monoclinic (P21/c) HfO2 with Al on 6.25% of the cation sites, Si on 3.12% of the cation sites and compensating vacancies on 1.56% of the O sites, stress-free, one quasi-random Hf29Al2SiO63 cell; DFT-r2SCAN (remark: not checked against measurements); relative energy (polar Pca2_1 phase = 0) -51.4 meV per formula unit
antipolar orthorhombic (Pbca) Hf0.5Zr0.5O2 with Al on 12.5% of the cation sites and Nb on 12.5% of the cation sites, stress-free, one quasi-random Hf12Zr12Al4Nb4O64 cell; DFT-r2SCAN (remark: not checked against measurements); relative energy (polar Pca2_1 phase = 0) 36.5 meV per formula unit
P21/c HfO$_{2}$ with 6.25% of the cations replaced by Nd, charge-balanced by O vacancies at 1.56% site concentration, σ = 0, single SQS configuration, Hf$_{30}$Nd$_{2}$O$_{63}$; DFT-PBEsol (remark: not checked against measurements); relative energy (polar Pca2_1 phase = 0) -37.8 meV per formula unit
tetragonal (P42/nmc) HfO2 with Al on 12.5% of the cation sites and compensating vacancies on 3.12% of the O sites, with the dopants filling adjacent cation planes in turn, normal to the polar phase's b axis, stress-free, Hf28Al4O62 cell; DFT (LDA) (remark: the same calculation in r2SCAN+rVV10 missed its lab check); relative energy (polar Pca2_1 phase = 0) -16.1 meV per formula unit